DFT results

A neutral native tellurium interstitial (Teᵢ) in orthorhombic Cd4 S1 Se2 Te1 (space group Amm2) (32-atom cell, chemical potentials of the pure elements) was studied in MACE-MPA-0 (machine-learned potential) (remark: doubtful), where its formation energy equals 1.55 eV. A sheet of monoclinic ordered HfS₁.₅Se₀.₅ (space group Pm) (number of layers: 2) was studied in r2SCAN+D3(BJ), where its conduction-band effective mass equals 0.44 m_0. A gallium dopant on an indium site (Ga_In) (site 3 of 3) in trigonal Al4 In3 N8 Sc1 (space group P3m1) (substitution level 1/9) was studied in DD-RSH-CAM, where its calculated width of the largest electronic gap close to E_F equals 2.555 eV and its calculated E_gap (HOMO-LUMO) equals 2.555 eV. Within HSE12s, a (100)-oriented B19 TiPd surface (space group Pmma) (11.3 Å thick layer) is found to have a work function of 4.03 eV. Within SevenNet-l3i5 (machine-learned potential), monoclinic ordered Hf₀.₅Ti₀.₅S₂ (space group P2₁) is found to have a cell volume per atom of 18.6 Å³/atom. Within r2SCAN+SOC, a neutral Al vacancy (site 2 of 2) in Ag2Al (space group P-62m) (27-atom cell, Al-rich) (remark: doubtful: it includes the strain energy of another functional's geometry) is found to have a formation energy of 0.36 eV. Within PET-MAD-S 1.6 (machine-learned potential), monoclinic Ge4 Ru2 Y3 (space group C2/m) is found to have a ΔE_f of -0.84 eV per atom. Within HSE06, trigonal Au1 Hf1 Hg1 Li3 (space group P3m1) (remark: doubtful: the cell and its end members may not have kept one structure) is found to have an energy relative to the composition-weighted average of HfAu₄Hg and HfLi₄Hg in their C2/m forms of -238.4 meV atom⁻¹. Within r²SCAN, tetragonal Ag1 Al2 Cu2 (space group P4/mbm) is found to have a unit-cell parameter a of 7.146 Å, a cell length c of 2.770 Å, a theoretical density of 6.783 g/cc, a nearest-neighbor distance averaged over all atoms of 2.542 Å and a shortest interatomic distance of 2.485 Å. Within optPBE-vdW, tetragonal Rh1 Ti2 (space group I4/mmm) is found to have an average DOS within approximately ±0.4 eV of the Fermi level of 0.675 states/eV per atom. monoclinic Hf1 S4 W1 (space group C2/m) was studied in rVV10, where its ΔE_f equals -1.08 eV per atom. A cadmium dopant on a gallium site (Cd_Ga) in rhombohedral Ga1 Ru2 Sc4 Sn1 (space group R-3m) (substitution level 1/4) was studied in PET-MAD-S 1.6 (machine-learned potential), where its substitution energy E_sub equals 0.95 eV. Within r²SCAN, a (001)-oriented orthorhombic Ir2 Pt1 surface (space group Cmcm) (9.6 Å thick layer) is found to have a work function of 5.67 eV. tetragonal Cs1 F2 (space group I4/mmm) was studied in BLYP, where its average DOS within approximately ±0.4 eV of the Fermi level equals 0.584 states/eV per atom. a (110)-oriented cubic Cs₂NaAlF₆ surface (space group Fm-3m) (9.1 Å thick layer) was studied in HSE06, where its ionization potential (IP) equals 8.51 eV. A neutral cobalt vacancy (V_Co) in tetragonal Co1 Cu4 Ni3 (space group P4mm) (32-atom simulation cell) was studied in r²SCAN, where its average DOS within approximately ±0.4 eV of the Fermi level equals 0.733 states/eV per atom, its spin polarisation near the Fermi level equals -57.98 %, its cell spin magnetic moment equals 12.96 μ_B and its largest single-site spin moment (m_max) equals 2.087 μ_B. A silver dopant on a copper site (Ag_Cu) (site 1 of 4) in monoclinic Cu9 Sb1 Sn2 (space group C2/m) (substitution level 1/36) was studied in r²SCAN, where its substitution energy E_sub equals 0.30 eV. Within r²SCAN, a (010)-oriented triclinic Ni2 Se1 Te2 surface (space group P-1) (10.6 Å thick layer) is found to have a work function of 5.04 eV. Within LDA, a (100)-oriented monoclinic B1 La1 S3 surface (space group P2₁/m) (20.1 Å thick layer) is found to have an ionization potential (IP) of 5.74 eV. Within PBEsol, a (110) film of Ga1 In1 La1 Y1 (film thickness ~8 Å) is found to have a calculated band gap of 0.00 eV. Experimentally, bulk Hg1 Se1 (F-43m) has a band gap of 0.0 eV (zero-gap material). a (100)-oriented orthorhombic Hg1 Se1 surface (space group Pmmn) (4.3 Å thick layer) was studied in HSE06, where its calculated lowest direct band-gap energy E_dir equals 2.090 eV. Within SevenNet-l3i5 (machine-learned potential), a neutral C vacancy (4-fold site) in WSiC2 (space group R3m) (28-atom cell, from the pure elements) is found to have a formation energy of 0.70 eV. Within PBEsol, an indium dopant on a tin site (In_Sn) (site 2 of 3) in trigonal Ge1 S3 Se5 Sn3 (space group P3m1) (substitution level 1/12) (remark: doubtful: it includes the strain energy of another functional's geometry) is found to have a substitution energy E_sub of 0.30 eV. Within HSE06, BaAg2GeSeTe3 (space group P1) is found to have a calculated E_gap (HOMO-LUMO) of 0.434 eV. Within HSE06, a niobium dopant on a tantalum site (Nb_Ta) in trigonal C1 Hf2 N3 Ta2 (space group P-3m1) (substitution level 1/8) is found to have a substitution energy E_sub of -0.05 eV. Within r2SCAN+SOC, the (10-10) surface of Ta2AlC MAX phase (space group P63/mmc) (5.3 Å film) (remark: doubtful: it includes the strain energy of another functional's geometry) is found to have a surface energy γ of 2.85 J/m². Within r2SCAN+D3(BJ), a sheet of hexagonal Bi1 Cl1 Te1 (space group P6₃mc) (number of layers: 2) is found to have a conduction-band effective mass of 0.18 m_0. The (110) surface of Mg3La4Sc (space group P4/mmm) (5.5 Å film) was studied in PET-OMat-S (machine-learned potential), where its surface energy γ equals 0.68 J/m². Within optB88-vdW, a hafnium dopant on a tantalum site (Hf_Ta) in tetragonal Pd2 Ru1 Ta1 (space group P4/mmm) (substitution level 1/8) is found to have an average DOS within approximately ±0.4 eV of the Fermi level of 0.704 states/eV per atom. A sheet of Ag2 Br6 Mo1 was studied in r²SCAN, where its average DOS within approximately ±0.4 eV of the Fermi level equals 0.608 states/eV per atom, its spin polarisation near the Fermi level equals 59.00 % and its largest single-site spin moment (m_max) equals 1.954 μ_B. a (010)-oriented orthorhombic C5 Ta2 Ti3 surface (space group Immm) (8.7 Å thick layer) was studied in PBEsol, where its surface energy γ equals 1.83 J/m². The (110) surface of AuSnInSe3 (space group Cmcm) (11.5 Å film) was studied in r²SCAN, where its surface energy γ equals 0.34 J/m².